{"compound": "wurtzite BeO", "space_group": "P63mc", "system": "B on Be's site, net spin 1 μB at charge -2 and 0 μB at charge -3, in a metastable form at charge -2", "method": "r2SCAN", "remark": "one charge is never the lowest (negative U)", "offset ΔQ of the potential energy curve minima for charge states -2 and -3 [amu^½ Å]": 4.19, "maximum displacement of any atom between the q = -2 and q = -3 geometries [angstrom]": 0.73}
{"compound": "PtAl", "space_group": "P2_13, No. 198", "system": "substrate-free layer, 0.73 nm thick, parallel to the (100) plane, 6 atomic layers, both surfaces ending in Al/Pt, truncated 0.92 Å above the next Al/Pt layer, ordered top-side F adsorbate layer, 4.2 × 10¹⁴ atoms/cm²", "method": "r2SCAN", "F height above the topmost atom of the film [angstrom]": 1.58, "closest contact distance from adsorbed fluorine to any aluminum atom [angstrom]": 1.67}
{"compound": "1T-HfS2", "space_group": "P-3m1, No. 164", "system": "Ru_{i}", "method": "r²SCAN+rVV10 with HSE06 band edges", "remark": "a lower state may be missing; a charge may not be stable", "zero-phonon line for hole capture in charge state +1 [eV]": 1.47, "Franck–Condon shift for hole capture at charge +1 [eV]": 0.32, "mean energy of the phonons coupled to hole capture by a centre of charge +1 [meV]": 35, "Huang–Rhys factor (lower bound) for hole capture in the +1 charge state": 9.2, "classical barrier ΔEb for non-radiative hole capture in the +1 charge state [eV]": 1.05, "free-to-bound emission linewidth at 300 K (hole capture in charge state +1) [eV]": 0.32}
{"compound": "non-crystalline In-Zn oxide of metal composition In:Zn = 2:1", "system": "O atom (bonded to 2 In and 2 Zn; 3.63 Å from the defect) at interstitial H (charge +1; as a hydroxyl; nearest metals Zn at 2.5 Å, In at 2.6 Å, In at 2.7 Å, In at 3.1 Å and Zn at 3.1 Å)", "method": "r2SCAN", "remark": "not checked against measurements; a learned potential made the glass; includes a lasting rearrangement of the glass; without the cell's charged background, about 0.2 eV higher per unit of positive charge; with the core hole its sign may differ", "O 1s XPS binding energy shift (initial-state approximation) referenced to the mean of all O sites in the defect-free film [eV]": 0.05, "change in the atom's initial-state O 1s binding energy on introducing the defect [eV]": -0.16}
{"compound": "InP", "space_group": "F-43m, No. 216", "system": "ordered alloy formed by replacing 1 out of every 8 P atoms with C, F-43m In8P7C cell, zero net charge, (111)[11-2] shear deformation with all other strains free to relax", "method": "r2SCAN", "shear-induced dilatation at 1.4% shear strain [%]": 0.0, "shear-induced dilatation at 3.5% shear strain [%]": 0.0, "shear-induced dilatation at 7% shear strain [%]": -0.2, "shear-induced dilatation at 10.5% shear strain [%]": -0.4, "shear-induced dilatation at 14% shear strain [%]": -0.6, "shear-induced dilatation at 17.5% shear strain [%]": -1.0}
{"compound": "Hf(NH3)Cl* → HfCl* + NH3* on Hf/N-terminated HfN(100)", "method": "rev-vdW-DF2", "remark": "this method puts whole depositions too far uphill", "surface reaction energy ΔE, each adsorbate in its own cell [eV]": 0.08}
{"compound": "Sb on W's site in amorphous W50Si20N30", "system": "mean over sites", "method": "RPBE on r²SCAN geometries", "remark": "not checked against measurements; a learned potential made the glass", "substitution energy relative to bulk Sb and bulk W [eV]": 1.93}
{"compound": "hydroxylated α-Al2O3(0001), with 15.3 bridging OH per nm²", "system": "surface O atom (bonded to 2 Al, and to Al of the adsorbate; level with the adsorbate-free surface's top heavy atom) beside the adsorbed product of the step O-H* + AlBr3 → O-AlBr2* + HBr, coverage 0.73 per nm²", "method": "r²SCAN+rVV10", "remark": "the product may have lower forms", "shortest O–Al bond [angstrom]": 1.80, "longest O–Al bond length [angstrom]": 1.89, "O–Al bond length to the adsorbate [angstrom]": 1.73}